Simulation summary

Al2O3 (space group Pna21) / r2SCAN, for one domain at 0 K / absolute c-axis piezoelectric strain coefficient d_33: 3.3 pC/N
Ca2 Mg1 N2 (space group #36) / r2SCAN, for one domain at 0 K / absolute c-axis piezoelectric strain coefficient d_33: 6.7 pC/N
Cu1 Lu1 S2 (space group #156) / r2SCAN, for one domain at 0 K / absolute c-axis piezoelectric strain coefficient d_33: 0.4 pC/N
Ge1 S4 Sr1 Zn1 (space group #82) / PBEsol, for one domain at 0 K / absolute c-axis piezoelectric strain coefficient d_33: 0.0 pC/N
Cl4 O1 Rb1 Ta1 (space group #13) / a symmetry test for piezoelectricity / absolute c-axis piezoelectric strain coefficient d_33: 0.0 pC/N / maximum electromechanical coupling coefficient k_t²: 0.0 % / maximum longitudinal piezoelectric strain coefficient: 0.0 pC/N / e_33,max: 0.00 C m⁻² / maximum effective transverse piezoelectric coefficient e31,f: 0.00 C m⁻² / largest g_33 over all crystal orientations: 0 mV m/N
Br4 In1 Li1 (space group #82) / r2SCAN+rVV10, for one domain at 0 K / absolute c-axis piezoelectric strain coefficient d_33: 0.0 pC/N
Na2Sb(AsF6)F6 (space group R-3) / a symmetry test for piezoelectricity / absolute c-axis piezoelectric strain coefficient d_33: 0.0 pC/N / maximum electromechanical coupling coefficient k_t²: 0.0 % / maximum longitudinal piezoelectric strain coefficient: 0.0 pC/N / e_33,max: 0.00 C m⁻² / maximum effective transverse piezoelectric coefficient e31,f: 0.00 C m⁻² / largest g_33 over all crystal orientations: 0 mV m/N
Li4(BH4)Cl3 (space group Cc) / PBEsol, for one domain at 0 K / absolute c-axis piezoelectric strain coefficient d_33: 26.1 pC/N